According to HSE06, TaIrO₄ (100) (space group C2/m, monoclinic) (11.9-Å-thick slab) has a theoretical energy gap of 2.56 eV.

According to r2SCAN+D3(BJ)+SOC, a neutral H interstitial in Cd2HgSeTe2 (space group P3m1) (36-atom cell, from the pure elements) (remark: doubtful: it includes the strain energy of another functional's geometry) has a formation energy of 1.48 eV.

According to r2SCAN, Y₄Ru₆SiGe₉ (space group P1, triclinic) (well-separated dopants) (remark: doubtful: the reference from which the result counts may be unsound) has a defect pairing energy (negative when pairing is favourable) of 0.098 eV.

At the r2SCAN level, an Ag_Au× center (next to 1 Ag, 1 Pd and 6 Sn) in Pd₃Au₄AgSn₈ (space group P3̄m1, trigonal) (cell size N_atoms = 48) shows an average outward movement of the atoms coordinating the defect site of 0.009 angstrom and a maximum displacement of a host atom from its unrelaxed position of 0.031 angstrom.

According to r2SCAN+rVV10, TaTe₂ (space group R3m, rhombohedral) (remark: doubtful: it includes the strain energy of another functional's geometry) has a formation energy per atom of -0.39 eV/atom.

At the r2SCAN level, SrNbO₃ (space group R3̄c, rhombohedral) (remark: doubtful) shows a DOS near EF (about ±0.4 eV) of 0.297 states/eV per atom.

According to HISS, V₂GaC MAX phase (101̄0) (10.0-Å-thick slab) has a work function φ of 3.80 eV.

According to EAM (force field), ZrTa₃W₈ (space group P3m1, trigonal) has a bulk modulus K of 231 GPa.